Computed values

When UAsTe (UGeTe type, I4/mmm) is measured, the ordered moment is 1.6 μB (for U). When UAsTe in P4/nmm is calculated with GGA-PBEsol, the density of states within about 0.2 eV of the Fermi level is 2.579 states/eV per atom, the spin polarisation near the Fermi level is 87.62 % and the largest spin moment on one atom is 2.018 μB.
We ran r²SCAN+SOC on a (11-20)-oriented surface of rhombohedral SnGe3 in R-3 (slab thickness = 15.5 Å) and found that its density of states within about 0.2 eV of the Fermi level is 0.295 states/eV per atom.
We ran GGA-PBEsol on a (10-10)-oriented slab of Ti2Ge (~12 Å thick, outermost Ti replaced by Zr) and found that its density of states within about 0.2 eV of the Fermi level is 0.841 states/eV per atom.
We ran HSE on a (110)-oriented surface of orthorhombic BaSrAl2 in Cmcm (slab thickness = 8.8 Å) and found that its density of states within about 0.2 eV of the Fermi level is 0.777 states/eV per atom.
We ran GGA-PBEsol on a (101)-oriented surface of tetragonal Ir2NiO6 in P42/mnm (slab thickness = 8.0 Å) and found that its density of states within about 0.2 eV of the Fermi level is 0.554 states/eV per atom, its spin polarisation near the Fermi level is -13.00 % and its largest spin moment on one atom is 0.468 μB.
We ran HSE on a (100)-oriented surface of tetragonal PtCu3 in I4/mmm (slab thickness = 3.7 Å) and found that its density of states within about 0.2 eV of the Fermi level is 0.333 states/eV per atom.
We ran r²SCAN on MAX-phase Mo2GaC and found that its density of states within about 0.2 eV of the Fermi level is 0.537 states/eV per atom.
When the (10-10) surface of La3PdGa3Ge2 in P-62m (6.3 Å film) is calculated with r²SCAN, the density of states within about 0.2 eV of the Fermi level is 0.375 states/eV per atom.
When the (100) surface of BaLaFeO4 in I4mm (9.4 Å film) is calculated with GGA-PBEsol, the density of states within about 0.2 eV of the Fermi level is 0.308 states/eV per atom, the spin polarisation near the Fermi level is -60.12 % and the largest spin moment on one atom is 3.486 μB.
We ran optPBE-vdW on a (10-10)-oriented surface of hexagonal Ti3Mo3Ge2Si in P-62m (slab thickness = 18.1 Å) and found that its density of states within about 0.2 eV of the Fermi level is 0.811 states/eV per atom.
We ran r²SCAN on a (010)-oriented surface of monoclinic Ba2Ir2BGe2 in C2/m (slab thickness = 6.4 Å) and found that its density of states within about 0.2 eV of the Fermi level is 0.375 states/eV per atom.
When a (11-20)-oriented surface of rhombohedral Rh3Cu in R-3m (slab thickness = 5.3 Å) is calculated with r²SCAN+SOC, the density of states within about 0.2 eV of the Fermi level is 1.762 states/eV per atom.
When the (001) surface of ZrCuGe in P4/nmm (20.0 Å film) is calculated with HSE, the density of states within about 0.2 eV of the Fermi level is 0.332 states/eV per atom.
When a (101)-oriented surface of tetragonal V5MoMn4 in P4/mmm (slab thickness = 11.3 Å) is calculated with GGA-PBEsol, the density of states within about 0.2 eV of the Fermi level is 0.822 states/eV per atom.
When a (0001)-oriented surface of rhombohedral Sc2Pd2Sn in R-3m (slab thickness = 9.8 Å) is calculated with r²SCAN, the density of states within about 0.2 eV of the Fermi level is 0.726 states/eV per atom.
We ran HSE on a (100)-oriented surface of tetragonal YCo2Ga2 in P4/nmm (slab thickness = 4.0 Å) and found that its density of states within about 0.2 eV of the Fermi level is 0.315 states/eV per atom.
When the (10-10) surface of ZrNbAlC in P-3m1 (8.3 Å film) is calculated with HSE, the density of states within about 0.2 eV of the Fermi level is 0.378 states/eV per atom.
When Hf3Nb2C3N2 in I4/mmm is calculated with r²SCAN, the density of states within about 0.2 eV of the Fermi level is 0.311 states/eV per atom.
When a (100)-oriented surface of orthorhombic NbWMo2 in Immm (slab thickness = 6.3 Å) is calculated with optB88-vdW, the density of states within about 0.2 eV of the Fermi level is 1.053 states/eV per atom.
When a (110)-oriented surface of orthorhombic CaAuZn3 in Cmcm (slab thickness = 10.2 Å) is calculated with GGA-PBEsol, the density of states within about 0.2 eV of the Fermi level is 0.463 states/eV per atom.
When a (001)-oriented surface of tetragonal Ta2Mn in I4/mmm (slab thickness = 14.5 Å) is calculated with r²SCAN, the density of states within about 0.2 eV of the Fermi level is 0.665 states/eV per atom.
We ran GGA-PBEsol on a (100)-oriented surface of tetragonal Nb2MnSi2 in P4/mbm (slab thickness = 9.5 Å) (remark: not the ground state) and found that its density of states within about 0.2 eV of the Fermi level is 0.795 states/eV per atom, its spin polarisation near the Fermi level is 20.08 % and its largest spin moment on one atom is 2.326 μB.
When a (10-10)-oriented surface of trigonal La6RhCo2 in P-31m (slab thickness = 12.1 Å) is calculated with GGA-PBEsol, the density of states within about 0.2 eV of the Fermi level is 1.063 states/eV per atom.
We ran GGA-PBEsol on a (001)-oriented surface of tetragonal AuSn5P4 in I4/mmm (slab thickness = 13.8 Å) and found that its density of states within about 0.2 eV of the Fermi level is 0.385 states/eV per atom.